Compound & Space group & Case & Functional & Remark & net spin magnetic moment per cell [μ_B] & Maximum atom-resolved spin moment [μ_B] \\
\hline
tetragonal N2 Na1 Ta1 & I$\bar{4}$2d & point defect $\mathrm{O_{N}}$, 1 in 16 & DFT-PBEsol & doubtful & 0.479 & 0.030 \\
BaH4O3 & Pmc21 & neutral H vacancy (site 3 of 3), 32-atom cell & DFT (r2SCAN) & - & 1 & 0.311 \\